DFT results

r2SCAN predicts that iron incorporated on the cobalt sublattice (FeCo) in Mg2RuCoSb2 (C2/c, monoclinic) (site fraction 1/4) has an a-axis lattice constant of 8.548 Å, a unit-cell parameter b of 12.53 Å, a lattice parameter c of 5.993 Å, a mean distance between the dopant and its 12 nearest neighbours of 2.822 Å and a ΔV_atom/V_atom of 0.925 %. r2SCAN gives tin incorporated on the indium sublattice (SnIn) (next to 4 As) in In5As3S3 (Pm, monoclinic) (site fraction 1/15) an a-axis lattice constant of 4.214 Å, a unit-cell parameter b of 12.57 Å, a lattice parameter c of 6.016 Å, a mean distance between the dopant and its 4 nearest neighbours of 2.665 Å and a ΔV_atom/V_atom of 1.190 %. HSE06 predicts that lead incorporated on the zinc sublattice (PbZn) in Zn2SiO4 phase II (site fraction 1/8) has an a-axis lattice constant of 7.188 Å, a lattice parameter c of 6.562 Å, a mean distance between the dopant and its 4 nearest neighbours of 2.350 Å and a ΔV_atom/V_atom of 5.282 %. r2SCAN predicts that titanite-type CaGe2O5 (C2/c, monoclinic) has an a-axis lattice constant of 6.558 Å, a unit-cell parameter b of 8.787 Å and a lattice parameter c of 6.887 Å. PBEsol gives a (110) thin film of Sc2RuSn (~9 Å thick, indexed on the ordered crystal's axes) an a-axis lattice constant of 4.534 Å, a unit-cell parameter b of 7.436 Å, an average nearest-neighbor distance ⟨dNN⟩ of 2.777 Å and a thickness d from the bottommost to the topmost atom of 7.080 Å. r²SCAN+D3(BJ) gives bismuth incorporated on the sulfur sublattice (BiS) (site 1 of 2) in TaS2 (R-3m, rhombohedral) (site fraction 1/16) an a-axis lattice constant of 3.363 Å, a lattice parameter c of 36.96 Å, a mean distance between the dopant and its 3 nearest neighbours of 2.946 Å and a ΔV_atom/V_atom of 2.952 %. PBEsol predicts that Ag4SbSe4 (C2/m) has an a-axis lattice constant of 12.98 Å, a unit-cell parameter b of 3.948 Å, a lattice parameter c of 10.31 Å, a calculated density of 6.954 g/cc, an average nearest-neighbor distance ⟨dNN⟩ of 2.612 Å and a lattice parameter β (conventional cell) of 128.2 degrees. PBEsol gives La2FeAlO6 (C2/m, monoclinic) an a-axis lattice constant of 9.420 Å, a unit-cell parameter b of 5.427 Å, a lattice parameter c of 5.489 Å and a lattice parameter β (conventional cell) of 125.5 degrees.